DFT results

formula & space group & system & functional & remark & magnetic moment per atom [μ_B/atom] & experimental value \\
\hline
monoclinic NiNaO₂ & - & - & vdW-DF2 & not the ground state & 0.0 & - \\
orthorhombic Fe₃RuW₂ & Ama2 & ε_biax = +0.5% in the (010) plane & DFT (PBEsol) & - & 0.4 & - \\
monoclinic NiN₆H₁₂O₄ & C2/m & +1.2% axial strain in the [010] direction & r2SCAN+rVV10 & - & 0.1 & - \\
tetragonal NiCl₂ & P4₂nm & - & revTPSS & - & 0.0 & - \\
Fe3Li3Se4 & Cm & -3% biaxial strain in the (001) plane & DFT (PBEsol) & - & 0.3 & - \\
orthorhombic MnB₁₂CAs & Ima2 & - & DFT (PBE) & - & 0.3 & - \\
Cu4O3 & I41/amd & -4.5% biaxial strain in the (001) plane & WC & - & 0.1 & - \\
MgCoTi2O6 & R3 & - & DFT (PBE) & - & 0.3 & - \\
hexagonal Sn₆Mn₆Y & P6/mmm & +1.2% axial strain in the [0001] direction & SCAN & - & 1.4 & - \\
trigonal MnAs₂O₆ & P3̄1m & - & LDA+U & - & 0.6 & - \\
orthorhombic FeNa₂O₄ & Cmcm & - & HSE06 hybrid DFT & - & 0.3 & - \\
LaMnO3 & R-3c & spins ferromagnetic & DFT (PBEsol) & - & 0.7 & - \\
rhombohedral Cu₂GeSiO₆ & R3 & - & DFT-LDA & - & 0.2 & - \\
ZnMn2O4 & Imma & +1% biaxial strain in the (001) plane & DFT-LDA & - & 0.3 & - \\
bcc Fe & Im3̄m & ε_biax = +1.5% in the (001) plane & DFT (PBE) & - & 2.2 & unstrained Fe (Im-3m): saturation moment per atom = 2.2 μB (bulk) \\
cubic Ru₃Ag & Pm3̄m & - & PW91 & - & 0.4 & - \\
Fe2CoMnB2 & Fmm2 & - & DFT-LDA & - & 0.6 & - \\
orthorhombic NiAgRbF₅ & Imma & - & PBE+U & - & 0.1 & - \\
orthorhombic MnNbB₄ & Pmmm & - & LDA (VWN) & - & 0.0 & - \\
orthorhombic Ni₂FeMn & Pmmm & ε_biax = +2% in the (100) plane & r2SCAN meta-GGA & - & 2.1 & - \\
rhombohedral RuLaSrBaO₆ & R3 & ε_biax = -1.5% in the (0001) plane & DFT (PBE) & - & 0.3 & - \\
CoRu3 & P-6m2 & on the lattice of CoCu3 & DFT (PBE) & doubtful & 0.0 & - \\
Pb2Zr2Ni3O8 & I4/mmm & - & DFT (PBE) & - & 0.1 & - \\
hexagonal Co₄FeDy & P6̄m2 & ε_biax = -0.5% in the (0001) plane & DFT (PBEsol) & - & 2.1 & - \\
rhombohedral MnS₂ & R3̄m & in the unit cell of TaS₂ & LDA (VWN) & - & 1.0 & - \\
orthorhombic Ga₆Fe₆Hf & Immm & - & DFT-LDA & - & 0.7 & - \\
tetragonal Co₃Nb₂Ta & P4/mmm & ferromagnetic configuration & DFT-LDA & - & 0.0 & - \\
tetragonal Bi₂MnCa & I4̄m2 & - & DFT (PBEsol) & - & 0.0 & - \\
orthorhombic CdMn₃O₆ & Cmmm & - & PBE+U & - & 1.1 & - \\
tetragonal FeCo₂CSn & P4/mmm & - & revTPSS & - & 0.6 & - \\
monoclinic Co₃Pd₃Si₂Ge & Pm & - & DFT (PBEsol) & - & 0.2 & - \\
orthorhombic VTiO₄ & Pmn2₁ & - & HSE06 hybrid DFT & - & 0.2 & - \\